DFT results

According to HSE06 hybrid DFT, BaLuAgSe3 in Cmcm has a calculated band gap of 2.09 eV. At the r2SCAN+rVV10 level, Ag2HgSnTe2Se2 in C2 shows a calculated band gap of 0.12 eV. According to HSE06 hybrid DFT, CuCoO2 in P63/mmc has a calculated band gap of 2.45 eV. According to r2SCAN meta-GGA, CdBeTe2 in P-4m2 has a calculated band gap of 1.89 eV. At the HSE06 hybrid DFT level, cesium orthoborate (Cs3BO3) in R-3c shows a calculated band gap of 2.81 eV. At the HSE06 hybrid DFT level, BWO (Bi2WO6) in Aea2 shows a calculated band gap of 3.32 eV. According to r2SCAN meta-GGA, HfTa2C3 in Immm has a calculated band gap of 0.00 eV. At the HSE06 hybrid DFT level, B2O2S in P63/mcm shows a calculated band gap of 5.37 eV. According to HSE06 hybrid DFT, Sr9Ir5O24 in R-3c has a calculated band gap of 1.74 eV. At the HSE06 hybrid DFT level, Cs2Cu2TiGeO6 in P2/c shows a calculated band gap of 2.57 eV. At the DD-r2SCANH with spin-orbit coupling level, Zn11SnTe8Se4 in P1 shows a calculated band gap of 1.41 eV. At the HSE06 hybrid DFT level, Lu2CrO6 in Pc shows a calculated band gap of 3.16 eV.